Simulation summary

| Crystal | Symmetry | System | Method | Result |
|---|---|---|---|---|
| Sc3SiSe | - | thin (100)-oriented layer, thickness ≈ 15 Å, indices referred to the ordered cell | GGA-PBEsol | length of lattice vector a 3.739 Å; b-axis length 7.592 Å; average nearest-neighbour interatomic distance 2.642 Å; geometric thickness (center to center of the outermost atoms) 13.10 Å |
| Cs2Pb2STe2 | C2/m | - | r²SCAN | length of lattice vector a 15.51 Å; b-axis length 5.385 Å; lattice parameter c 8.682 Å |
| HfPdSi | P31m | - | r²SCAN | length of lattice vector a 6.588 Å; lattice parameter c 3.855 Å |
| Mo3ReS4Se4 | Imm2 | - | r2SCAN+rVV10 | length of lattice vector a 3.221 Å; b-axis length 25.52 Å; lattice parameter c 5.628 Å |